Computed values

tetragonal NiRhP (P4/nmm), r2SCAN structure by r2SCAN+SOC => areal ballistic conductance for transport normal to the (001) plane 0.225 ×10¹⁵ S/m², areal ballistic conductance for transport normal to the (100) plane 0.251 ×10¹⁵ S/m², areal ballistic conductance for transport normal to the (110) plane 0.241 ×10¹⁵ S/m², areal ballistic conductance for transport normal to the (101) plane 0.241 ×10¹⁵ S/m², areal ballistic conductance for transport normal to the (111) plane 0.239 ×10¹⁵ S/m²
cubic Li<sub>2</sub>AgSn (Fm-3m), r2SCAN structure by LAK (remark: the lattice has imaginary phonons at 295 K in one or more functionals) => areal ballistic conductance for transport normal to the (001) plane 0.661 ×10¹⁵ S/m², areal ballistic conductance for transport normal to the (110) plane 0.691 ×10¹⁵ S/m², areal ballistic conductance for transport normal to the (111) plane 0.703 ×10¹⁵ S/m²
Y5Si3 (P63/mcm), r2SCAN structure by DFT-PBEsol => areal ballistic conductance for transport normal to the (0001) plane 0.204 ×10¹⁵ S/m², areal ballistic conductance for transport normal to the (10-10) plane 0.178 ×10¹⁵ S/m², areal ballistic conductance for transport normal to the (11-20) plane 0.177 ×10¹⁵ S/m², areal ballistic conductance for transport normal to the (10-11) plane 0.202 ×10¹⁵ S/m²
YPdGe (Imm2), r2SCAN structure, axes a < c < b by DFT-PBEsol => areal ballistic conductance for transport normal to the (111) plane 0.370 ×10¹⁵ S/m²